[RPBE] regular Hf-O bond near the a-HfO2/a-In2O3 interface, 2.0 Å into the amorphous HfO2 from interface 1, total charge 0, reaction: Hf-O + H2 → Hf-H + H-O (remark: one path at one site in one model; an end point may not be fully relaxed; not checked against measurements): forward barrier = 1.61 eV
[r²SCAN on HSE06 geometries] alpha-quartz SiO2 in P3221, F on O's site next to F on O's site, charge -1, spin 1/2, about C1 symmetry, nucleus: O with 2 Si at 1.58 to 1.70 Å, 1.7 Å from the atom with the most spin (remark: this charge is never the stable one; in a test radical the isotropic part was over 25% off the all-electron value): isotropic ¹⁷O hyperfine coupling a = -100 MHz, axial ¹⁷O hyperfine coupling b (A∥ = a + 2b) = -6.94 MHz
[r²SCAN+rVV10] Ruddlesden-Popper phase Ba2ZrO4, I4/mmm phase under 0% (001) epitaxial strain, Ruddlesden-Popper aristotype axes chosen so that a ≤ b (remark: not checked against measurements; functionals give different space groups): lattice constant a = 4.182 Å, lattice constant b = 4.182 Å, lattice constant c = 13.436 Å, volume per formula unit = 117.51 Å³, mean bond angle at the anions that join octahedra = 180.0 degrees
[DFT-r2SCAN] a-InGaZnO4 cooled at a rate of 3 × 10¹² K/s, O atom (bonded to 1 In, 1 Ga and 1 Zn; 3.62 Å from the defect) at interstitial H (charge +1; as a hydroxyl; nearest metals Zn at 2.4 Å, Zn at 2.5 Å, In at 2.6 Å, Ga at 2.9 Å and In at 3.0 Å) (remark: such values missed their lab check; a learned potential made the glass; includes a lasting rearrangement of the glass): quadrupole coupling C_Q of ¹⁷O = 3.43 MHz, field-gradient asymmetry η = 0.65
[TASK] interstitial H near the interface of Si3N4 on Si(001), 7.2 Å into the Si from interface 1, bonded to 2 Si at charge +1, bonded to 1 Si at charge -1 (remark: one site in one model; shallow levels aren't counted): stable charge with the Fermi level at the VBM of Si = 1 e, stable charge with the Fermi level at the CBM of Si = -1 e
[rev-vdW-DF2 with HSE06 band edges] ferroelectric LiNbO3, substitutional N on the O site, each chemical potential set to the energy per atom of the pure element (remark: not checked against measurements): formation energy with Fermi level in mid gap = 4.76 eV, most stable charge with Fermi level in mid gap = -1 e
[DFT-r2SCAN] NbP in I41md, free-standing 1.09 nm thick (112) film, 10 atomic layers, unlike faces with the top one Nb-terminated (remark: magnetic here, unlike the bulk, perhaps spuriously): relaxed interlayer spacing (layers 1 and 2 from the top) = 0.017 Å, relaxed interlayer spacing (layers 2 and 3 from the top) = 1.953 Å, relaxed interlayer spacing (layers 3 and 4 from the top) = 0.436 Å
[DFT-r2SCAN] a-InGaZnO (In:Ga:Zn = 1:1:2), Zn atom (neighbours O at 2.03, 2.08, 2.18 and 2.20 Å; H at 1.68 Å; nearest metal Zn at 2.94 Å; 1.68 Å from the defect) at interstitial H (charge -1; as H on metal; nearest metals Zn at 1.7 Å, In at 2.1 Å, Zn at 2.3 Å, Ga at 2.6 Å and In at 3.2 Å) (remark: such values missed their lab check; a learned potential made the glass; usually not the lowest form at this charge): quadrupole coupling C_Q of ⁶⁷Zn = 5.6 MHz, field-gradient asymmetry η = 0.53